Simulation summary

Within r2SCAN+rVV10, the etch step (*Si)(*SiH)2SiH + F2(g) → (*SiH)2SiHF + *SiF (F2 breaking the Si-Si back bond) on H-terminated Si(110) (one H per surface Si atom) (lateral cell size: 1.25 nm²) (remark: its k-points omit Γ, so the gap may be too wide) is found to have a position of the slab's highest filled level prior to reaction, with the vacuum level set to zero of -5.31 eV, a pre-reaction lowest unoccupied energy level of the slab with respect to vacuum of -3.23 eV, an E_HOMO of the reacted slab (E_vac = 0, any gas product removed) of -5.55 eV and a lowest unoccupied orbital energy ε_LUMO of the slab relative to E_vac (post-step, any volatile product removed) of -3.47 eV. Within rev-vdW-DF2, an ordered monolayer of the phosphonic acid C18H39O3P (R-PO(OH)2 → RPO3H* + ½ H2, R = octadecyl) on bare Au(111) (4.58 molecules per nm², 1 per cell) (remark: without the herringbone reconstruction) is found to have a total number of gauche linkages in the tails of 0 per cell, an average number of bonds between adsorbate and surface, Nb of 2 per molecule and an average adsorbate–substrate bond length d(O–Au) of 2.27 Å. Within PBEsol ΔSCF on r2SCAN+rVV10 geometries, a C atom (in CHF2; bonded to H and 2 F, and to O of the surface) of reacted CF2 (turned into CH2F2O (with H2O from the slab, with no bond to the surface)) on amorphous Al₂O₃ bearing 7.2 OH groups per square nanometer (coverage 0.90 × 10¹⁴ cm⁻²) (remark: its lab check passed, but had no case like this; one small patch, and a learned potential made the glass; the surface is metastable, as it has a lower form; other products may be lower) is found to have a C 1s core-level binding energy (CLBE, from the surface's pre-adsorption vacuum level, aligned to one measured peak) of 297.19 eV. Within PBEsol on rescaled r2SCAN geometries, H trapped at a vacancy in titanium (Ti) (#194) (remark: not checked against measurements) is found to have a log10 of the vacancy concentration per host atom required to trap 50% of the H at 100 °C of -3.7, a log10 of the vacancy concentration per host atom required to trap 50% of the H at 400 °C of -2.3 and a log10 of the vacancy concentration per host atom required to trap 50% of the H at 800 °C of -1.7. Within ωB97M-V without VV10//ωB97X-D3(BJ), gaseous NiHBr (name: bromohydridonickel) is found to have a permanent dipole moment (PDM) of 2.32 D. Within DD-RSH-CAM, cobalt on the carbon site in 3C-silicon carbide (remark: a lower state may be missing; a charge may not be stable; a further charge may be stable; this method missed its lab check) is found to have a lower end of the stable charge-state range of -1 e. Within RPBE//r2SCAN+rVV10, the reaction Y* + 3 F* + C2H6(g) → Y vacancy + YF2(C2H5)(g) + HF(g) at a top Y atom (originally bonded to 8 F) on (010) surface of YF₃ (in-plane supercell area: 1.66 nm2) (remark: r2SCAN+rVV10 missed its lab check on which materials etch) is found to have an overall reaction energy per atom removed of 6.20 eV. Within HSE06, tin on the silicon site in β-silicon nitride (total magnetic moment 1 μB for q = -1 and 0 μB for q = -2) (remark: one charge is never the lowest (negative U); it has rearranged away from the named sites) is found to have a (-/2-) charge transition level above the VBM of 3.32 eV and a (-/2-) charge transition level below the CBM of 2.44 eV.